First-principles data

Compound & Space group & System & Method & Remark & Result \\
\hline
Mg at a Σ = 13 (431)[$\bar{1}$11] symmetric tilt GB in body-centred cubic Mo & - & on a Mo site at a distance of 3.5 Å from the grain boundary plane, 1 solute atom per 1.01 nm² of boundary & r²SCAN & this method missed its lab check & E$_{seg}$ vs. substitutional solute in bulk Mo (E$_{seg}$ < 0: segregation favored) 0.17 eV \\
gas-phase reaction Ni(Me-amd)2 + H2O → Ni(OH)(Me-amd) + HMe-amd & - & Me-amd: N,N'-dimethylacetamidinato & ωB97M-V//PBE0-D3(BJ) & not checked against measurements; unsure, as CCSD(T) disagrees & reaction enthalpy at 298 K 62.2 kJ/mol; Gibbs free energy of reaction at 298 K and 1 bar 44 kJ/mol; Gibbs free energy of reaction at 500 K and 1 bar 27 kJ/mol; Gibbs free energy of reaction at 700 K and 1 bar 10 kJ/mol \\
cleavage of the Si–O bond by HF in water for the SiF$_{3}$-OSi(OH)F$_{2}$ cluster model of SiO$_{2}$ & - & associative pathway, 3 additional explicit waters, etchant concentration 1 mol/L & PBE0-D3(BJ)/SMD//B3LYP-D4 & this method missed its lab check; in ωB97M-V/SMD it lies below a neighboring minimum, so is no barrier from that side & TS3 free energy referenced to the free reactants (H transfer, 25 °C) 4.0 kJ/mol \\
gas-phase ion-pair formation e⁻ + MeCN → CH2CN⁺ + H⁻ + e⁻ & - & parent molecule: acetonitrile & B2GP-PLYP-D3(BJ)//ωB97X-D3(BJ) & not checked against measurements & thermochemical reaction threshold ΔE(0 K) 13.72 eV \\
tetragonal (P42/nmc) ZrO2 with Gd on 6.25% of the cation sites and F on 3.12% of the anion sites & - & stress-free, one quasi-random Zr30Gd2O62F2 cell & PBEsol & not checked against measurements; 4f levels left out & calculated bandgap (counting any defect levels) 4.0 eV \\
the aqueous oxidation of the Si-Ge bond of SiH2(GeH3)-GeH3 (a cluster model of SiGe) by peracetic acid with HF & - & 3 further explicit waters, etchant at 1 mol/L, its parts already together, one-step oxidation & r2SCAN-D4/SMD//B3LYP-D4 & this method missed its lab check & relative Gibbs energy of the pre-reactive complex (25 °C, separated reactants as zero) 24.0 kJ/mol; Gibbs energy of the transition state relative to the separated reactants (Si-O forms, Ge-O forms, Si-Ge breaks, O-O breaks and 2 H transfers, 25 °C) 81.5 kJ/mol; G$_{rel}$ of the product complex (25 °C, reference: infinitely separated reactants) -391.7 kJ/mol \\
bixbyite In2O3 & Ia-3 & Ru on In's site, in its lowest form at each charge & HSE06 & not checked against measurements & (+1/0) CTL above the VBM 2.47 eV; ∂(ε(+1/0) − E$_{VBM}$)/∂P 3 meV/GPa; pressure dependence of the (+1/0) level depth below E$_{C}$, d(E$_{C}$ − E$_{T}$)/dP 34 meV/GPa \\
bare bixbyite Y2O3(111) & - & ligand transfer O* + Hacac → O-H* + acac*, which hands acac to a top Y atom (originally bonded to 5 O), 1.94 nm² cell & ωB97M-V//r2SCAN+rVV10 & not checked against measurements & adsorption energy of the reactant in the initial state, negative when bound -1.73 eV; reaction energy from the separated reactants to the product -2.73 eV; reaction energy (from the separated reactants to the product, in the surface's lowest form found) -3.45 eV \\